Simulation summary

compound, system, method, remark, result
Al(N(CH3)2)I* decomposition to Al(N(CH3)2)* + I* on the aluminum-terminated (110) surface of Al3Ta, -, RPBE//rev-vdW-DF2, this method puts whole depositions too far uphill, energy of reaction with all species adsorbed separately 0.61 eV
Mo_6 cluster on the clean RuO2(110) surface, unreacted adsorbed state, r2SCAN+rVV10, "this method missed its lab check; a larger cell may hold a lower, longer shape; rests on an intact structure that is metastable against reacting with the surface; the slab's magnetism may be an artefact; the flat form may be barely stable, or a saddle; the heaped form may be barely stable, or a saddle; the flat form isn't level", energy of the heaped or upright form less the flat-lying form -0.09 eV
"W (110), bare", "reaction MoOCl4 → MoOCl3* + Cl* at a full inhibitor layer of bis(dimethylamino)dimethylsilane (bound by SiMe2(NMe2)2 → SiC4H12N* + C2H6N*; 1.3 per nm²), 1.48 nm² periodic slab model", optB88-vdW//r2SCAN+rVV10, "not checked against measurements; from a constrained structure, not a true saddle", transition-state energy referenced to the reactants at infinite separation -4.10 eV
gaseous SH⁺, cation of: sulfanyl radical, ωB97M-V//ωB97X-D3(BJ), -, GS spin multiplicity 3